Computed values

- m-hafnium(IV) oxide, Al(Hf)-H(i) associate, net spin 1 μB at charge -1 and 0 μB at charge -2, in a metastable form at charge -2: HSE06 + one-dimensional multiphonon theory (remark: one charge is never the lowest (negative U); a lower electronic state was found; one charge would lose its carrier to a band; depends on the cell's size; such values missed their lab check badly, and real capture can be far faster) direct multiphonon capture cross-section at 300 K (electron capture at charge -1) 8.5e-20 cm², direct multiphonon capture cross-section at 150 K (electron capture at charge -1) 6.5e-23 cm², direct multiphonon capture cross-section at 450 K (electron capture at charge -1) 1.6e-18 cm², direct multiphonon capture coefficient at 300 K (electron capture at charge -1) 7.9e-13 cm³/s, activation energy of the capture cross-section near 300 K (electron capture at charge -1) 0.21 eV
- beta-trisilicon tetranitride, C(i) center, net spin 1 μB at charge -3 and 0 μB at charge -4, in a metastable form at charge -3: r2SCAN + one-dimensional multiphonon theory with HSE06 coupling (remark: one charge is never the lowest (negative U); the same atoms are lower as another defect; an unsure charge correction; the repulsion is overstated; such values missed their lab check badly, and real capture can be far faster) direct multiphonon capture cross-section at 300 K (electron capture at charge -3) 4.2e-23 cm²
- monoclinic indium gallium zinc oxide (space group P2/m), V(Zn)-H(i) associate, with its cations ordered, net spin 1 μB at charge 0 and 0 μB at charge -1: HSE06 + one-dimensional multiphonon theory (remark: one charge is never the lowest (negative U); the carrier changes its orbital on the way; from an extrapolated curve; other routes probably dominate; near or past the s-wave limit, so it only shows fast capture; such values missed their lab check badly, and real capture can be far faster) direct multiphonon capture cross-section at 300 K (hole capture at charge -1) 9.5e-15 cm², direct multiphonon capture cross-section at 150 K (hole capture at charge -1) 6.1e-15 cm², direct multiphonon capture cross-section at 450 K (hole capture at charge -1) 1.1e-14 cm², direct multiphonon capture coefficient at 300 K (hole capture at charge -1) 7.7e-08 cm³/s, activation energy of the capture cross-section near 300 K (hole capture at charge -1) 0.01 eV